orthorhombic Sr3SnTe4 (Fmm2) / an independent-particle absorption spectrum (r²SCAN+rVV10, shifted to HSE06's gap) / refractive-index anisotropy at 589 nm 0.740 / real part of the complex refractive index at 589 nm 3.45 / theoretical absorption onset relative to the band gap 0.04 eV